We ran optB88-vdW on rev-vdW-DF2 geometries on an ordered monolayer of the carboxylic acid C11H5F17O2 (R-COOH → RCOO* + ½ H2, R = 1H,1H,2H,2H-perfluorodecyl) on bare Cu(111) (3.64 molecules per nm², 2 per cell) (remark: not checked against measurements; noisy by about 0.05 eV) and found that its substrate workfunction (WF) before SAM deposition is 5.06 eV.